[PBEsol ΔSCF on r²SCAN geometries] sapphire (alumina), O-site Br, charge +1, atom: O with 4 Al at 1.75 to 2.07 Å, 3.9 Å from the defect (remark: such values missed their lab check): change in oxygen 1s binding energy from its perfect-crystal value = 0.75 eV
[r²SCAN] amorphous Ta2N with one Ta atom replaced by Sb, avg. over sites (remark: not checked against measurements; a learned potential made the glass; only 1 site gave a value; sites were chosen for an easy hop of the host's atom): migration energy for exchange with a neighbouring Ta vacancy = 1.88 eV
[r²SCAN ΔSCF on r²SCAN+rVV10 geometries] a-SiO2 with CH3 bonded to surface Si at 4.1 groups/nm², O atom (in a molecule with no bond to the surface; bonded to S; one of 2 alike) of intact adsorbed MeSO3H, 0.69 nm⁻² coverage (remark: its lab check passed, but had no case like this; one small patch, and a learned potential made the glass): O 1s binding energy (referenced to the vacuum level of the adsorbate-free surface, calibrated to one measured line) = 536.79 eV, XPS chemical shift of O 1s from the substrate component = -0.54 eV, initial-state term of ΔEB(O 1s) relative to the substrate line = -0.67 eV, core-hole screening contribution to the O 1s BE shift relative to the substrate signal = 0.13 eV
[RPBE//rev-vdW-DF2] NbF5* + Si* -> NbF4* + SiF* step on the Si-terminated NbSi2(10-12) slab: ΔE‡ from the separately adsorbed reactants = 0.64 eV
[r²SCAN] carbon in Fd-3m, B on a lattice site adjacent to N on a lattice site, most favourable atomic arrangement for each defect charge: lowest principal elastic dipole moment at charge 0 (positive sign: defect expands the lattice) = 2.8 eV, intermediate eigenvalue of the elastic dipole tensor in charge state 0 (positive for lattice expansion) = 3.4 eV, elastic dipole tensor, max. principal value (q = 0, > 0 for expansion) = 3.4 eV
[ωB97M-V with measured sublimation enthalpies and rev-vdW-DF2's formation energy of the solid] reaction Co(acac)3(g) + SiCl4(g) + 7/2 H2(g) → CoSi(s) + 6 C2H4(g) + 3 CO2(g) + 4 HCl(g), acac: acetylacetonate (remark: this method missed its lab check): ΔH(298 K) of reaction = 4.88 eV
[scalar-relativistic r²SCAN] neutral B atom interacting with a neutral Ni atom in vacuum, lowest-energy electronic solution found, head-on encounter, energy as ECM (remark: not checked against measurements): internuclear separation at closest approach for E = 1 eV = 1.223 Å, internuclear separation at closest approach for E = 3 eV = 1.165 Å, internuclear separation at closest approach for E = 10 eV = 1.038 Å, internuclear separation at closest approach for E = 30 eV = 0.871 Å, internuclear separation at closest approach for E = 100 eV = 0.677 Å, internuclear separation at closest approach for E = 300 eV = 0.501 Å
[HSE06] SiO2/4H-SiC(1-100) interface with one nearby Si atom replaced by C, 1.1 Å into the 4H-SiC from interface 1, at a site bonded to 3 C + 1 O (remark: one site in one model; one charge is only metastable; this method missed its lab check; includes rebonding): vertical transition level for charge -1 to 0 above the VBM of 4H-SiC = 1.90 eV, ionic relaxation energy in charge state 0 after a vertical transition from charge state -1 = 1.77 eV, mass-weighted distortion ΔQ (0/-1) = 6.0 amu^½ Å
[r²SCAN] amorphous In-Ga-Zn oxide (In:Ga:Zn = 2:2:1), H atom (neighbours In at 1.98 Å (which has 4 O), Ga at 2.11 Å (4 O), In at 2.17 Å (6 O); nearest O at 2.36 and 2.41 Å) at interstitial H (charge -1; as H on metal; nearest metals In at 2.0 Å, Ga at 2.1 Å, In at 2.2 Å, Ga at 2.6 Å and Ga at 3.0 Å) (remark: such values missed their lab check, which had only other elements; a learned potential made the glass; usually not the lowest form at this charge; the sign means little, as η is near 1): ²H NMR quadrupolar coupling parameter C_Q = 0.014 MHz, quadrupolar asymmetry parameter ηQ = 0.91
[PBE0-D3(BJ)//ωB97X-D3(BJ)] the gas-phase dissociative electron attachment e⁻ + tmeda → CH3NCH2CH2N(CH3)2 + CH3⁻, parent molecule: tetramethylethylenediamine (remark: not checked against measurements): 0 K thermochemical limit for the reaction = 3.20 eV
[ωB97M-V/SMD//B3LYP-D4] the aqueous cleavage of the Si-O bond of SiF3-OSiH3 (a cluster model of SiO2) by HF2⁻, 3 further explicit waters, etchant at 1 mol/L, associative path (remark: this method missed its lab check): reactant-complex free energy at 25 °C, referenced to the free reactants = 25.9 kJ mol⁻¹, Gibbs free energy of the first intermediate (adduct) relative to the separated reactants at 25 °C = -22.2 kJ mol⁻¹, relative Gibbs energy of TS2 at 25 °C (forming Si–F bond, 2 H transfers, separated reactants = 0) = -2.2 kJ mol⁻¹, free energy of intermediate 2 (an adduct) with respect to the isolated reactants at 25 °C = -33.3 kJ mol⁻¹, Gibbs free energy of the third intermediate (adduct) relative to the separated reactants at 25 °C = -43.7 kJ mol⁻¹, relative Gibbs energy of TS4 (Si-O bond breaking, 25 °C, separated reactants set to zero) = -17.8 kJ mol⁻¹
[RPBE//rev-vdW-DF2] the reaction Al(hfac)* → Al* + hfac* on Ru(0001), hfac: hexafluoroacetylacetonate (remark: this method puts whole depositions too far uphill): ΔE_rxn (species adsorbed separately) = 1.07 eV